Computed values

Within r2SCAN + SOC, BaBiCu (space group P63/mmc) (remark: The undoped crystal's own electrons and holes change the coefficient by 10 μV/K or more up to 10²⁰ per cm³ at 300 K, up to 10²⁰ at 600 K and up to 10²⁰ at 900 K, and the second set's often at heavier doping and lower temperature too. Those values, of which some even have their sign reversed, hang on the overlap, and on giving electrons and holes the same relaxation time. r2SCAN can close a real gap) is found to have an undoped electrical conductivity over relaxation time along the a axis at room temperature of 17 ×10¹⁸ per Ω m s, an undoped electrical conductivity over relaxation time along the a axis at 600 K of 20 ×10¹⁸ per Ω m s, an undoped electrical conductivity over relaxation time along the a axis at 900 K of 25 ×10¹⁸ per Ω m s, a ratio of c-axis electrical conductivity to relaxation time at room temperature without doping of 4.2 ×10¹⁸ per Ω m s, a ratio of c-axis electrical conductivity to relaxation time at 600 K without doping of 5.1 ×10¹⁸ per Ω m s and a ratio of c-axis electrical conductivity to relaxation time at 900 K without doping of 6.2 ×10¹⁸ per Ω m s.

Within r2SCAN + SOC, lanthanum pentaphosphide (LaP5) (space group P21/m) (remark: The undoped crystal's own electrons and holes change the coefficient by 10 μV/K or more up to 10¹⁸ per cm³ at 300 K, up to 10¹⁹ at 600 K and up to 10²⁰ at 900 K, and the second set's often at heavier doping and lower temperature too. Those values, of which some even have their sign reversed, hang on the gap, and on giving electrons and holes the same relaxation time. r2SCAN usually makes a gap too narrow. HSE06 gives these bands a gap of 0.61 eV) is found to have an intrinsic conductivity normalised by the scattering time τ along the axis of highest σ at room temperature of 0.0089 ×10¹⁸ per Ω m s, an intrinsic conductivity normalised by the scattering time τ along the axis of highest σ at 600 K of 0.50 ×10¹⁸ per Ω m s, an intrinsic conductivity normalised by the scattering time τ along the axis of highest σ at 900 K of 2.4 ×10¹⁸ per Ω m s, an undoped electrical conductivity over relaxation time along the second principal axis at room temperature of 0.0066 ×10¹⁸ per Ω m s, an undoped electrical conductivity over relaxation time along the second principal axis at 600 K of 0.39 ×10¹⁸ per Ω m s and an undoped electrical conductivity over relaxation time along the second principal axis at 900 K of 1.9 ×10¹⁸ per Ω m s.